We ran r2SCAN on osmium diffusion via vacancies in RhAl (Pm3̄m) (substitutional on the Rh site, paired with V_Rh) (remark: this method missed its lab check) and found that its Q at fixed vacancy concentration is 4.86 eV. When yttrium diffusion via vacancies in TiSi (Pnma) (on the Ti site, paired with a V_Ti, axes b < c < a) is calculated with optB86b-vdW on r2SCAN geometries (remark: the same calculation in r2SCAN missed its lab check), the Q at fixed vacancy concentration is 3.16 eV. We ran optB86b-vdW on r2SCAN geometries on Sn migration by the vacancy mechanism in ZrC (Fm-3m) (on C's site, paired with a vacancy of C) (remark: the same calculation in r2SCAN missed its lab check) and found that its Q at fixed vacancy concentration is 2.99 eV. We ran optB86b-vdW on r2SCAN geometries on zinc diffusion via vacancies in Ni₂Al₃ (P3̄m1) (substitutional on the Al site, paired with V_Al) (remark: the same calculation in r2SCAN missed its lab check; an upper bound) and found that its Q at fixed vacancy concentration is 0.62 eV.